Calculated properties

With DFT-r2SCAN, we obtain for Tl2Ag3(PO4)3 (C2/c) a Pugh's ratio B/G of 3.23, a v_l of 4.25 km/s, a sound velocity v_T (shear mode) of 1.99 km/s, a Debye sound velocity v_D of 2.24 km/s, a Debye temperature of 284 K and a κ_min of 0.83 W/(m K).